First-principles data

WC predicts that the (100) surface of SrRhGa3 (space group I4mm) (6.5 Å film) (remark: doubtful: it includes the strain energy of another functional's geometry) has a specific surface energy of 1.0 J/m2.

GGA-PBEsol gives the (111) surface of TbB6 (space group Pm-3m) (7.1 Å film) a specific surface energy of 1.8 J/m2.

GGA-PBEsol predicts that the (0001) surface of CuZnAs (space group P-3m1) (7.2 Å film) has an average DOS within approximately ±0.2 eV of the Fermi level of 0.432 states/eV per atom.

GGA-PBEsol predicts that As substituting for Si in BaAu3Si (space group P21/m) (1 in 6) has an a-axis lattice constant of 4.574 angstrom, a lattice parameter b of 9.091 angstrom, a length of lattice vector c of 5.300 angstrom, an average distance from the dopant site to its 6 nearest neighbors of 2.689 angstrom and a lattice volume change on a per-atom basis of 0.388 %.

GGA-PBEsol predicts that a vanadium substitutional on Mo in Ni5Mo (space group P-62m) (substitution level 1/6) has an average DOS within approximately ±0.4 eV of the Fermi level of 1.138 states/eV per atom.

MACE-MPA-0 (machine-learned potential) predicts that Ga2AgPd2Sc (space group P-3m1) has a heat of formation of -0.6 eV/atom.

r2SCAN+rVV10 gives an Al substitutional on Zn (next to 1 W, 5 Zn and 8 Zr) in Zn3WZr4 (space group P4/mmm) (substitution level 1/12) an average DOS within approximately ±0.4 eV of the Fermi level of 0.633 states/eV per atom.

rev-vdW-DF2 predicts that an Al substitutional on Sn in SnZrS2Se2 (space group P-1) (substitution level 1/4) (remark: doubtful: it includes the strain energy of another functional's geometry) has a substitution energy of -1.1 eV.

GGA-PBEsol gives Zr6GeSb2 (space group P-62m) an elastic modulus C33 of 186.4 GPa, an elastic modulus C44 of 70.23 GPa, an isotropic Poisson ratio (VRH) of 0.286, a polycrystalline longitudinal sound velocity of 5.286 km/s, a transverse elastic wave velocity in the polycrystal of 2.893 km/s and an elastic Debye temperature θD of 346.7 K.

r²SCAN gives a P substitutional on Sb (site 3 of 4) in ordered In0.6Al0.4As0.2Sb0.8 (space group C2) (substitution level 1/12) an a-axis lattice constant of 6.255 angstrom, a lattice parameter b of 31.29 angstrom, a length of lattice vector c of 4.414 angstrom, an average distance from the dopant site to its 4 nearest neighbors of 2.457 angstrom and a lattice volume change on a per-atom basis of -2.352 %.

GGA-PBEsol predicts that an As substitutional on Se (site 1 of 5) in a sheet of ordered GaTe0.375Se0.625 (doped with 10% arsenic) has a calculated largest spacing between adjacent energy levels near the Fermi level of 1.218 eV and a calculated ε(lowest unoccupied) − ε(highest occupied) of 0.094 eV.

HSE06 gives Zr substituting for Ti in TiNb3 (space group P4/mmm) (1 in 8) a substitution energy of 0.2 eV.

r²SCAN predicts that the (001) surface of TaNbWMo3 (space group P21/m) (8.5 Å film) has a work function of 4.1 eV.

r²SCAN predicts that SnRbCl3 (space group P21/m) has a volume of 33 Å^3/atom.

PET-OMat-S (machine-learned potential) gives Al3In2PdY3 (space group P-62m) a frequency of the lowest Γ-point optical mode (negative values denote imaginary frequencies) of 88.86 cm-1.

HSE06 predicts that Zn substituting for Cd in AgCuCdSiSe4 (space group I-4) (1 in 4) has a calculated largest spacing between adjacent energy levels near the Fermi level of 1.400 eV and a calculated ε(lowest unoccupied) − ε(highest occupied) of 1.400 eV.